Computed values

zinc-blende GaSb (F-43m)
functional: LAK
sound velocity, longitudinal: 4.35 km/s
shear sound velocity: 2.65 km/s
Debye characteristic temperature: 276 K
lab value: longitudinal speed of sound 4.3 km/s, transverse speed of sound 2.52 km/s, Debye temperature 266 K (zincblende, 300 K)